{"compound": "conversion of adsorbed Ru(acac)3 into adsorbed Ru(CH₃C(O)CHC(CH₂)O)(acac)2 plus adsorbed H on Ru(0001) covered beforehand with 15.7 Si per nm²", "system": "1.59 nm² cell, acac: acetylacetonate", "method": "r2SCAN+rVV10//rev-vdW-DF2", "remark": "the same calculation in rev-vdW-DF2 missed its lab check on clean surfaces' barriers; the search may have missed a lower arrangement of the layer; it binds differently on the clean surface; the clean surface's cell may differ in width", "energy of the transition state less that on the clean surface, both relative to the gas [eV]": 3.09}
{"compound": "splitting of Mo(PF₃)₆* into Mo(PF₃)₅* and PF₃* on the (110) face of molybdenum with preadsorbed nitrogen at 4.6 × 10¹⁴ cm⁻²", "system": "1.75 nm² surface supercell", "method": "optB88-vdW//rev-vdW-DF2", "remark": "the same calculation in rev-vdW-DF2 missed its lab check on clean surfaces' barriers; the layer rearranges into a higher form than its reference, and a lower one may exist; the search may have missed a lower arrangement of the layer; only an estimate, as no saddle converged; the clean surface's cell may differ in width; the clean surface's value is doubtful", "energy of the transition state less that on the clean surface, both relative to the gas [eV]": 0.90}
{"compound": "reaction Ir(EtCp)(cod)* → Ir(cyclo[CCH2CH2CHCHCH2CH2CH])(EtCp)* + H* on Ir(111) precovered with 5.6 CO per nm²", "system": "1.61 nm² cell, cod: 1,5-cyclooctadiene", "method": "RPBE//rev-vdW-DF2", "remark": "the barrier may be too high, as the path starts above the reactants' lowest state", "energy of the transition state less that on the clean surface, both relative to the gas [eV]": 1.56}